Simulation summary

Hf₂MnFe₃ (space group R3̄m) was studied in HSE06 hybrid DFT, where its density of states within about 0.4 eV of the Fermi level equals 0.311 states/eV per atom, its spin polarisation near the Fermi level equals 0.34 % and its largest spin moment on one atom equals 3.033 μB.
Within r2SCAN meta-GGA, a sheet of HfZrSn2Se8 is found to have an energy of mixing from ZrSnSe4 and HfSnSe4 as such sheets of 0.160 meV/atom.
O substituting for S (site 1 of 3) in Ti3InS6 (space group P-3m1) (1 in 24) was studied in r²SCAN+rVV10, where its substitution energy equals -1.93 eV.
Within DFT (PBEsol), Ta₂NbWC₃ (space group R3m) is found to have a lowest optical phonon at the zone centre (negative if imaginary) of 70.78 cm⁻¹.
a (100)-oriented Ti₂IrSi₂ surface (space group P4/mbm) (12.2-Å-thick slab) was studied in HSE06 hybrid DFT, where its density of states within about 0.2 eV of the Fermi level equals 0.353 states/eV per atom.
Within HSE06 hybrid DFT, O incorporated on the C sublattice in V₂AlC MAX phase (site fraction 1/8) is found to have a density of states within about 0.4 eV of the Fermi level of 0.417 states/eV per atom.
Within HSE06 hybrid DFT, a (101̄0)-oriented YCuZn surface (space group P6̄2m) (18.3-Å-thick slab) is found to have a work function of 3.19 eV.
AgIrTe₂ (space group R3̄m) was studied in r2SCAN meta-GGA, where its lattice constant a equals 4.007 Å, its lattice constant c equals 23.89 Å, its density equals 8.330 g/cm³, its mean distance to the nearest neighbour equals 2.663 Å and its mean distance from Ir to its 6 nearest neighbours equals 2.663 Å.
a (001)-oriented TiTaSb surface (space group I4/mmm) (7.1-Å-thick slab) was studied in DFT (PBEsol), where its density of states within about 0.2 eV of the Fermi level equals 0.717 states/eV per atom.
a (112̄0)-oriented HfNi₂As₂ surface (space group P3̄m1) (3.9-Å-thick slab) was studied in DFT (PBEsol), where its density of states within about 0.2 eV of the Fermi level equals 0.743 states/eV per atom.
Within HSE12, Pd₈Zn₂P (space group P4/mmm) is found to have a density of states within about 0.4 eV of the Fermi level of 0.342 states/eV per atom.
As incorporated on the Se sublattice (next to 4 Cd) in Cd₃Zn₂Se₃Te₂ (space group P1) (site fraction 1/9) was studied in DFT (PBEsol), where its calculated widest gap near the Fermi level equals 0.389 eV and its calculated gap between filled and empty levels equals 0.000 eV.
BaGa₂Se₄ (space group Cccm) was studied in r2SCAN meta-GGA, where its formation energy equals -1.28 eV per atom.
Ag substituting for Cd in CdSnO3 (space group R32) (1 in 6) was studied in rSCAN, where its net spin moment of the cell equals 1 μB and its largest spin moment on one atom equals 0.397 μB.
ZrTiTe₃ (space group P2₁/m) was studied in r2SCAN meta-GGA, where its lattice constant a equals 7.195 Å, its lattice constant b equals 3.965 Å, its lattice constant c equals 9.905 Å, its density equals 6.345 g/cm³, its mean distance to the nearest neighbour equals 2.808 Å and its β of the conventional cell equals 104.8 °.
A neutral vacancy on the Se sublattice (site 3 of 3) in LaY₄Se₅ (space group R3̄m) (30-atom supercell) was studied in r²SCAN+SOC, where its density of states within about 0.4 eV of the Fermi level equals 0.515 states/eV per atom.
Within r2SCAN meta-GGA, Mn₂ZnC (space group P6₃/mmc) is found to have a volume of 11.3 Å³ per atom.
In incorporated on the Al sublattice (site 3 of 4) in TiNi₂Al₅ (space group P2/m) (site fraction 1/20) was studied in BEEF-vdW, where its density of states within about 0.4 eV of the Fermi level equals 0.617 states/eV per atom.
Within r²SCAN+SOC, Au incorporated on the Zn sublattice (site 3 of 5) in Zn₁₅In (space group P6̄m2) (site fraction 1/45) is found to have a density of states within about 0.4 eV of the Fermi level of 0.197 states/eV per atom.
Within PBEsol+DMFT, FePt4Pd4 (space group I4/mmm) is found to have a largest lasting moment of a d shell in the paramagnet of 2.923 μB and a largest instantaneous moment of a d shell of 3.061 μB.
A neutral N vacancy (next to 1 Ge) in Sn3GeSi2N8 (space group R3m) (28-atom cell, from the pure elements) was studied in r²SCAN+rVV10, where its formation energy equals 2.22 eV.
Within r2SCAN meta-GGA, Cd incorporated on the Al sublattice (4-fold site) in Ba₇Al₄Ge₉ (space group Fmm2) (site fraction 1/8) is found to have a density of states within about 0.4 eV of the Fermi level of 0.297 states/eV per atom.
Within HSE06 hybrid DFT, a (001)-oriented CaV₂O₆ surface (space group C2/c) (11.1-Å-thick slab) is found to have an electron affinity of 3.71 eV.
A neutral Fe-on-Co antisite in LaFeCoB₂ (space group I4̄m2) (relative to the pure elements, supercell of 25 atoms) was studied in DFT (PBEsol), where its formation energy equals 0.44 eV.